{"compound": "the gas-phase ligand exchange MoH2Cl2 + AlH3 → MoH3Cl + AlH2Cl", "method": "ωB97X-D3(BJ)", "ΔS of reaction at 1 bar and 298 K [J/(mol K)]": 5.6, "ΔZPE of reaction [kJ/mol]": 2.7}
{"compound": "antiferrodistortive SrTiO3", "system": "pair made of Ti-site Nb and Ti-site Al (Nb_Ti–Al_Ti), in the q = 0 charge state", "method": "r²SCAN", "average Bader charge of 3 Sr atoms 4.7 Å from the defect center [e]": 1.62}
{"compound": "zircon-type HfSiO4", "system": "pair made of O-site N and O-site N (N_O–N_O), charge -1, spin 1/2, about C1 symmetry, nucleus: N with 1 Si at 1.65 Å and 2 Hf at 2.03 to 2.19 Å, part of the defect, 2.74 Å from the atom with the most spin", "method": "r2SCAN on HSE06 geometries", "remark": "this charge is never the stable one", "C_Q(¹⁴N) [MHz]": 1.39, "net spin within the atom's Voronoi cell [electrons]": 0.176}
{"compound": "aqueous-phase scission of the silicon–germanium bond in Si(GeH3)(SiH3)(OH)-GeH3 (a molecular model for SiGe) by HF", "system": "3 added explicit waters, c(etchant) = 1 mol/L, along the associative path", "method": "LC-ωPBE-D3(BJ)/SMD//B3LYP-D4", "remark": "this method missed its lab check; the change with temperature is unreliable; ωB97M-V's barriers for Ge and SiGe are far above those from measured etch rates", "log10 of the per-bond transition state theory rate in s⁻¹ at 80 °C in 1 M etchant": -2.3}
{"compound": "polar orthorhombic (Pca21) HfO2 with Se on 3.12% of the anion sites", "system": "zero stress, Hf32O62Se2 supercell, homogeneous switching via Pbcm with O atoms crossing the cation planes", "method": "r2SCAN+rVV10", "average anion displacement relative to the cations [angstrom]": 0.598, "effective anion charge averaged over the switching path [e]": -2.07}
{"compound": "the reaction Al(CH3)2Cl* → Al(CH3)2* + Cl* on Al-terminated θ-CuAl2(001) precovered with 8.2 Cl per nm²", "system": "1.46 nm² cell", "method": "harmonic transition-state theory on rev-vdW-DF2", "remark": "this method missed its lab check on clean surfaces' barriers; the surface itself rearranges; the layer rearranges into a higher form than its reference, and a lower one may exist; only an estimate, as no saddle converged; may be too fast, as any rise to the separated fragments isn't counted", "log10 k_f(200 °C) in s⁻¹": -4.5, "log10 k_f(300 °C) in s⁻¹": -2.0, "log10 k_f(400 °C) in s⁻¹": -0.2, "log10 of the reactive sticking probability at 300 °C, assuming no blocking by the layer": -15.4}
{"compound": "amorphous In2O3", "system": "H on metal at an O vacancy holding one H (charge -1; with two electrons trapped on metals)", "method": "HSE06 on r2SCAN geometries", "remark": "such values missed their lab check, which had only other elements; a learned potential made the glass; most sites may ionize in a larger cell; some sites aren't minima in HSE06; some sites include a lasting rearrangement of the glass; most sites are probably less stable than at charge +1", "unsigned quadrupolar coupling C_Q of the ²H nucleus, average of 9 sites [MHz]": 0.047, "lower end of the range of ²H C_Q magnitudes at 9 sites [MHz]": 0.036, "max abs(C_Q) for ²H over 9 sites [MHz]": 0.065, "standard deviation (1σ) of the magnitude of the ²H quadrupolar coupling constant C_Q over 9 sites [MHz]": 0.010, "size of the quadrupole coupling C_Q of ²H, mean over the 4 sites where it's bonded to 1 In [MHz]": 0.051, "size of the quadrupole coupling C_Q of ²H, mean over the 4 sites where it's bonded to 2 In [MHz]": 0.046}
{"compound": "GaN", "space_group": "P6_3mc", "system": "As on N's site at the perfect basal screw dislocation, Burgers vector 1/3⟨11-20⟩, line along ⟨11-20⟩, core structure: shuffle set, in the middle of a six-membered ring, one defect per 12.7 Å of line", "method": "HSE06 on r2SCAN geometries", "remark": "not checked against measurements", "equilibrium charge state q at the dislocation core for E_F = E_VBM + E_g/2 [e]": 0.00, "most stable charge state in the bulk with the Fermi level at mid-gap [e]": 0.00, "(+2/0) transition level above the bulk valence band maximum for the defect at the dislocation core [eV]": 1.26, "charge transition level ε(+1/0) in the bulk, relative to the VBM [eV]": 0.38}
{"compound": "otherwise hydrogen-saturated 2×1 silicon (001) surface", "system": "band of the bend of H bonded to two Si (mixed with the bend of SiH bonded to two Si; the higher in wavenumber of 2 such; one mode per cell) at the reacting site after the step Cl* + H* → HCl(g) (with both atoms from the first of two neighbouring top atoms that aren't dimerised (SiH-Cl and SiH-H); each site atom also has an outer H), A_cell = 2.4 nm²", "method": "r2SCAN+rVV10", "remark": "not checked against measurements; the product may have lower forms", "infrared intensity I_⊥ (per cell, field perpendicular to the surface plane) [km/mol]": 0.7}
{"compound": "amorphous SiOCN with 11% H (modelled as Si40O40N18C10H14)", "system": "reaction Si-O + CH3OH → Si-OCH3 + H-O of one molecule with one Si-O bond, at one 1.62 Å bond picked as typical, with the attacked Si bonded to 2 O and 2 N, and the leaving O to 2 Si at an angle of 130° to the bond, in the product", "method": "r2SCAN+rVV10", "remark": "the glass is a bond-switching model", "q_Bader(attacked Si) [e]": 3.17, "AIM charge on the departing oxygen atom [e]": -1.46, "net atomic charge of the molecule's O from Bader analysis [e]": -1.41, "net Bader charge on the transferring H [e]": 0.64}
{"compound": "MoSi2", "space_group": "I4/mmm", "system": "O trapped at a vacancy of Mo, O coordinated by 3 Si, vacancy formation energy included, O referenced to O2 gas and removed Mo to elemental Mo", "method": "r²SCAN", "remark": "not checked against measurements; vacancy energies converge slowly with the cell's size in this crystal", "heat of solution without zero-point correction [eV]": 1.76, "zero-point-corrected energy of solution ΔE_sol [eV]": 1.79}
{"compound": "a-HfO2 with F coverage of 6.7 nm⁻²", "system": "C atom (bonded to 2 H and 2 C; one of 2 alike) of intact adsorbed Ru(EtCp)2, coverage 0.84 × 10¹⁴ cm⁻²", "method": "r2SCAN on r2SCAN+rVV10 geometries", "remark": "one small patch, and a learned potential made the glass; the surface is metastable, as it has a lower form", "ground-state QTAIM charge of C [e]": 0.10, "Bader charge of C with the core hole (hole charge included) [e]": -1.09, "Bader electrons gained by the adsorbate upon core-hole creation (overestimates the charge transfer)": 0.06, "range of initial-state C 1s core-level shifts among like atoms (max − min) [eV]": 0.29}
{"compound": "elementary step CH3CH(CH3)OH* → CH3CH(CH2)OH* + H* on Cl-covered Ru(0001) with 5.9 preadsorbed Cl atoms per nm²", "system": "lateral cell area: 1.02 nm²", "method": "optB88-vdW//rev-vdW-DF2", "remark": "the same calculation in rev-vdW-DF2 missed its lab check on clean surfaces' barriers; any barrier to entering the layer is left out", "apparent activation barrier, referenced to the gas-phase reactant [eV]": -0.29}
{"compound": "SiMe3(NMe2) adsorbed on bare WC(0001), ending in W", "system": "coverage 1.14 per nm², intact", "method": "vdW-DF2", "remark": "the same calculation in r2SCAN+rVV10 missed its lab check; at best metastable, as a reacted form is lower in r2SCAN+rVV10", "adsorption energy, negative when adsorption is favourable [eV]": -0.64}
{"compound": "bare (001) surface of monoclinic WO3", "system": "reaction AlMe3 → AlMe2* + Me* (dissociative adsorption), lateral cell area of 1.08 nm²", "method": "HSE06-D3(BJ)//r2SCAN+rVV10", "remark": "r2SCAN+rVV10 missed its lab check on barriers", "E_TS − E(separated reactants) [eV]": -0.37, "barrier for the back reaction out of an intermediate [eV]": 0.48}
{"compound": "protonolysis reaction Sn(OH)Cl(g) + H2O(g) → Sn(OH)2(g) + HCl(g)", "method": "r2SCAN-D4//ωB97X-D3(BJ)", "H(products) − H(reactants) at 298 K [kJ/mol]": 63.3}
{"compound": "Mo", "space_group": "Im-3m", "system": "cleavage through a sheet of Cr on Mo sites in the (100) plane, Γ_Cr = 2.52 nm⁻² (1 per 4 primitive 2D cells), cell charge q = 0, cleaved between atomic planes spaced by 1.58 Å", "method": "r2SCAN+rVV10 on r2SCAN geometries", "remark": "the same calculation in r2SCAN missed its lab check; r2SCAN probably overstates the clean faces' magnetism", "segregation energy per Cr atom from the bulk to the relaxed fracture surface (negative for an embrittler) [eV]": -1.00, "relaxed (W_sep − W_sep,pure)/W_sep,pure [%]": -5.4}
{"compound": "SiC", "space_group": "P6_3mc", "system": "Ge on Si's site at the C core of the basal 90° Shockley partial, 4H polytype, Burgers vector 1/3⟨1-100⟩, line along ⟨11-20⟩, glide plane (0001), core structure: glide set, with the double-period reconstruction, one defect per 12.3 Å of line", "method": "r²SCAN", "remark": "this method missed its lab check in Si", "dislocation binding energy for a Fermi level 0.48 eV above the valence band maximum, positive if attractive [eV]": 0.27, "dislocation binding energy for a Fermi level 2.4 eV above the valence band maximum, positive if attractive [eV]": 0.27}
{"compound": "Si-site N complexed with H in the vicinity of the Si(001)–Si3N4 interface", "system": "located in Si, interface 1 at a distance of 2.1 Å", "method": "HSE06", "remark": "one site in one model; shallow levels aren't counted; includes a wider rearrangement of the stack", "defect charge stable across the Si bandgap [e]": 0.00}
{"compound": "the reaction SiHCl3* → SiHCl2* + Cl* on Si-terminated CoSi2(111) precovered with 16.1 Si per nm²", "system": "1.12 nm² cell", "method": "r2SCAN+rVV10//rev-vdW-DF2", "remark": "not checked against measurements", "reaction energy with each species adsorbed separately [eV]": -1.00}
{"compound": "amorphous In-Ga oxide (In:Ga = 1:2)", "system": "O atom (bonded to 1 In and 3 Ga; to 1 In and 2 Ga without the defect; 2.89 Å from the defect) at interstitial H (charge -1; as a hydroxyl; nearest metals Ga at 2.3 Å, Ga at 2.5 Å, In at 2.5 Å, Ga at 2.9 Å and In at 3.0 Å)", "method": "HSE06 on r2SCAN geometries", "remark": "such values missed their lab check; a learned potential made the glass; metals trap two of the electrons, and in HSE06 such forms are almost never as stable as charge +1; includes a lasting rearrangement of the glass", "¹⁷O NMR quadrupolar coupling parameter C_Q [MHz]": -1.13}
{"compound": "bare Cu(111)", "system": "surface Cu atom (bonded to 9 Cu, and to N of the adsorbate; 0.2 Å above the adsorbate-free surface's top heavy atom) beside intact adsorbed SiH2(NEt2)2, coverage 0.67 per nm²", "method": "RPBE ΔSCF on r2SCAN+rVV10 geometries", "remark": "its lab check passed, but had no case like this", "Cu 2p3/2 core-level binding energy relative to E_F (calibrated against one experimental peak) [eV]": 932.56, "XPS chemical shift of Cu 2p3/2 from the substrate component [eV]": -0.25}
{"compound": "α-cristobalite SiO2(101) slab bearing 4.9 single silanols (≡Si-OH) per square nanometer of surface", "system": "band of the bend of OH bonded to Hf and Si (one mode per cell) at the reacting site after the step O-Hf(NEtMe)(OH)2* + H2O → O-Hf(OH)3* + HNEtMe (earlier: Hf(NEtMe)4 binds at O-H and loses NEtMe as HNEtMe, then H2O replaces the grafted group's NEtMe with OH, releasing HNEtMe (twice)), A_cell = 1.6 nm²", "method": "r2SCAN+rVV10", "remark": "the product may have lower forms", "portion of the band attributable to the stated motion [%]": 77}
{"compound": "bare C54-TiSi2(001)", "system": "F atom (bonded to Si and Ti of the surface) of reacted SF4 (split into S (on Si and Ti), 3 × F (on Ti) and F (on Si and Ti)), coverage 0.64 per nm²", "method": "RPBE ΔSCF on r2SCAN+rVV10 geometries", "remark": "its lab check passed, but had no case like this; the thin slab distorts; the surface is metastable, as it has a lower form; other products may be lower", "F 1s core-level binding energy relative to E_F (calibrated against one experimental peak) [eV]": 685.06}
{"compound": "gaseous Si(NEtMe)(OMe)2", "system": "name: (ethylmethylamido)dimethoxosilicon", "method": "binary-encounter-Bethe (BEB) theory on G0W0 levels//ωB97X-D3(BJ)", "remark": "not checked against measurements", "electron-impact ionisation rate coefficient for Maxwellian electrons at kT = 2 eV [m³/s]": 7.4e-16, "electron-impact ionisation rate coefficient for Maxwellian electrons at kT = 3 eV [m³/s]": 5.1e-15, "electron-impact ionisation rate coefficient for Maxwellian electrons at kT = 5 eV [m³/s]": 3.1e-14, "electron-impact ionisation rate coefficient for Maxwellian electrons at kT = 10 eV [m³/s]": 1.6e-13}
{"compound": "gaseous V(O)H", "system": "name: hydridooxovanadium", "method": "binary-encounter-Bethe (BEB) theory on G0W0 levels//ωB97X-D3(BJ)", "remark": "not checked against measurements", "total electron ionization cross section at 10 eV [Å²]": 0.105, "total electron ionization cross section at 12 eV [Å²]": 0.511, "total electron ionization cross section at 15 eV [Å²]": 1.49, "total electron ionization cross section at 20 eV [Å²]": 2.89, "total electron ionization cross section at 30 eV [Å²]": 4.59, "total electron ionization cross section at 50 eV [Å²]": 5.95}
{"compound": "intergranular diffusion of Hf along the Σ5 (210)[001] symmetrical tilt boundary in fcc Ir", "method": "r²SCAN", "remark": "this method missed its lab check", "E_m of the substitutional Hf–Ir vacancy pair along [001] [eV]": 2.45, "E_m of the substitutional Hf–Ir vacancy pair along [1-20] [eV]": 3.01, "activation energy for migration of the Hf interstitial or interstitialcy along [001] [eV]": 2.55}
{"compound": "a C dangling bond (backed by three Si, a C adatom over a second-layer C) near the interface of SiO2 on the polar faces of 4H-SiC (model 2)", "system": "0.5 Å into the amorphous SiO2 from interface 1, the Si face, (0001), of 4H-SiC against SiO2, total charge 0, reaction: C• + H2 → C-H + H", "method": "RPBE + transition-state theory with a kT/h prefactor", "remark": "one path at one site in one model; the released atom ends up bonded, not free; the same calculation in HSE06 missed its lab check", "log10(k_rev/s⁻¹) with zero-point energy correction at 125 °C": -17.1, "log10(k_rev/s⁻¹) with zero-point energy correction at 400 °C": -4.6}
{"compound": "a-Ga-Zn-O (cation ratio Ga:Zn = 2:1)", "system": "O atom (bonded to 2 Ga and 1 Zn; 2.81 Å from the defect) at an O vacancy (charge +2; the missing O was bonded to 3 Ga and 1 Zn; nearest metals Ga at 2.4 Å, Ga at 2.4 Å, Ga at 2.5 Å, Zn at 2.7 Å and Zn at 3.0 Å)", "method": "r²SCAN", "remark": "not checked against measurements; a learned potential made the glass; includes a lasting rearrangement of the glass; without the cell's charged background, about 0.2 eV higher per unit of positive charge; with the core hole its sign may differ", "initial-state O 1s core-level binding energy shift relative to the O average in the defect-free film [eV]": -0.03, "initial-state ΔBE(O 1s) vs. the same atom without the defect [eV]": 0.22}
{"compound": "transition state for the gas-phase protolysis reaction Si(OCH3)4 + HI → SiI(OCH3)3 + CH3OH", "system": "along the singlet reaction coordinate", "method": "ωB97X-D3(BJ)", "length of the forming H–O bond [angstrom]": 0.99, "Mayer bond order between the bond-forming H and O atoms": 0.84}
{"compound": "otherwise clean GaP(110)", "system": "reaction Al(CH3)2* → AlCH3* + CH3* (decomposition of an adsorbed fragment; the group's CH3 moves to a surface Ga atom that is bonded to its site, and its Al atom bonds to a surface P atom that is two bonds from its site) at two bonded surface atoms (Ga-CH3 and P-Al(CH3)2), lateral cell size 1.25 nm²", "method": "HSE06-D3(BJ)//r2SCAN+rVV10", "remark": "its k-points omit Γ, so the gap may be too wide; the initial surface has a lower form; the surface rearranged as it relaxed", "calculated HOMO–LUMO gap of the thin slab before reaction (including surface states) [eV]": 2.40, "vacuum-aligned highest occupied eigenvalue of the initial slab [eV]": -5.58, "slab LUMO energy relative to vacuum before the reaction step [eV]": -3.18}
{"compound": "W", "space_group": "Pm-3n", "system": "S trapped at a vacancy, energetically most favorable W site", "method": "PBEsol on rescaled r2SCAN geometries", "remark": "not checked against measurements", "log₁₀ c_v for 50% S trapping at 100 °C (c_v in vacancies per host atom)": -78.2, "log₁₀ c_v for 50% S trapping at 400 °C (c_v in vacancies per host atom)": -43.7, "log₁₀ c_v for 50% S trapping at 800 °C (c_v in vacancies per host atom)": -27.7}